Calculated properties

## Sn<sub>2</sub>Si<sub>3</sub>C<sub>4</sub>Ge [P3m1, trigonal], neutral Si-site vacancy (V<sub>Si</sub>) (next to 4 C), 40-atom cell
DFT (PBE) results
average nearest-neighbor outward relaxation at the defect site: 0.270 Å
greatest distance moved by any host atom: 0.339 Å

## TaWMo<sub>4</sub>P<sub>6</sub> (tantalum tungsten molybdenum phosphide) [Pmm2, orthorhombic], neutral P-site vacancy (V<sub>P</sub>) (site 3 of 4), 24-atom cell, from the pure elements
DFT (PBEsol) results
formation enthalpy: 3.50 eV

## fcc Pd (111) surface, 18.2 Å film
revPBE results
remark: doubtful: it includes the strain energy of another functional's geometry
γ<sub>surf</sub>: 1.13 J/m^2
observed: Pd (fcc, Fm-3m): mean surface energy = 2.1 J/m²

## BiSeBr [Pnma, orthorhombic], neutral H in an interstitial position (H<sub>i</sub>), 24-atom cell, from the pure elements
r2SCAN+D3(BJ) results
remark: doubtful: it includes the strain energy of another functional's geometry
formation enthalpy: 1.45 eV

## PbSnI<sub>6</sub> (lead tin iodide) [R3, rhombohedral], ultrathin sheet, 1 layer
HSE06@PBE results
calculated energy band gap: 1.52 eV

## alpha-Al<sub>2</sub>O<sub>3</sub> (10-11) surface, 9.9 Å film
HSE06@PBE results
calculated energy band gap: 5.44 eV
observed: bulk Al2O3 (α, R-3c): band gap = 8.8 eV (300 K)

## cubic BaTiO3 [Pm-3m], neutral Ba vacancy, 35-atom cell, from the pure elements
DFT (PBEsol) results
formation enthalpy: 8.98 eV

## TiW2 [P-3m1], (11-20) surface, 6.7 Å film
DFT (PBE) results
electronic density of states near the Fermi level (within about 0.2 eV): 1.144 states/eV per atom

## AlInO<sub>3</sub> (aluminum indium oxide) [R3c, rhombohedral], (11-20) surface, 10.3 Å film
DFT (PBEsol) results
ionization potential: 6.65 eV

## Al<sub>2</sub>B<sub>2</sub>As<sub>3</sub>Sb [Cm, monoclinic]
DFT (PBEsol) results
mean atomic volume: 19.0 Å³ per atom

## ZrSSe [R3m, rhombohedral]
LDA (VWN) results
remark: doubtful
electronic density of states near the Fermi level (within about 0.2 eV): 0.190 states/eV per atom

## zinc-blende BP [F-43m, cubic], neutral B-site vacancy (V<sub>B</sub>), 54-atom cell, P-rich
PBE+D3(BJ) results
remark: doubtful: it includes the strain energy of another functional's geometry
formation enthalpy: 2.87 eV

## W<sub>3</sub>Se<sub>4</sub>S<sub>2</sub>, ultrathin sheet
DFT (PBE) results
maximum zone-centre phonon frequency ω<sub>max</sub> of the modelled cell: 388.1 1/cm

## Sn4S7Se [Cm]
SevenNet-l3i5+D3(BJ) (machine-learned potential) results
mean atomic volume: 23.1 Å³ per atom

## HfVO4 [Pmn21], neutral V-on-Hf antisite, 24-atom cell
HSE06 hybrid DFT results
calculated ε(lowest unoccupied) − ε(highest occupied): 1.302 eV
total magnetic moment per cell: 5 Bohr magnetons
maximum local spin moment: 1.684 Bohr magnetons

## Bi<sub>2</sub>Sb<sub>2</sub>SeTe<sub>5</sub>, I substitutional on Te (I<sub>Te</sub>) (next to 1 Bi and 2 Sb) in a sheet, 20% I
r2SCAN+D4 results
remark: doubtful
work function φ: 4.46 eV

## InGa<sub>3</sub>N<sub>4</sub> (indium gallium nitride) [P6<sub>3</sub>mc, hexagonal], neutral Ga self-interstitial (Ga<sub>i</sub>), 48-atom cell
r2SCAN meta-GGA results
total magnetic moment per cell: 0.926 Bohr magnetons
maximum local spin moment: 0.101 Bohr magnetons

## orthorhombic Sr<sub>2</sub>Si (010) surface, 10.3 Å film
HSEsol results
calculated energy band gap: 0.42 eV

## Tl<sub>2</sub>TiF<sub>6</sub> (thallium titanium fluoride) [P-3m1, trigonal]
GW (G0W0 from PBEsol) results
calculated energy band gap: 7.28 eV

## NiTeSe (11-20) surface [P3m1, trigonal], 9.3 Å film
DFT (PBEsol) results
average nearest-neighbor distance ⟨d<sub>NN</sub>⟩: 2.364 Å
film thickness (nucleus to nucleus): 7.566 Å
shortest nearest-neighbor distance: 2.283 Å

## galena (PbS) [Fm-3m], (001) surface, 8.9 Å film
LAK results
calculated minimum vertical band gap: 1.498 eV
observed: bulk PbS (rocksalt, Fm-3m): smallest direct gap = 0.41 eV (300 K, direct)

## orthorhombic tridymite (SiO<sub>2</sub>) [C222<sub>1</sub>, orthorhombic], (110) surface, 13.1 Å film
DFT (PBE) results
ionization potential: 6.47 eV
observed: SiO2 (amorphous): ionisation energy = 9.4 eV

## Pd-Au compound PdAu [R-3m, rhombohedral], neutral Au-site vacancy (V<sub>Au</sub>), 32-atom cell, Pd-rich
DFT (PBE) results
remark: doubtful: it includes the strain energy of another functional's geometry
formation enthalpy: 0.88 eV

## ZrTiN<sub>2</sub> (zirconium titanium nitride) [P-6m2, hexagonal]
DFT (PBE) results
electronic density of states near the Fermi level (within about 0.2 eV): 0.269 states/eV per atom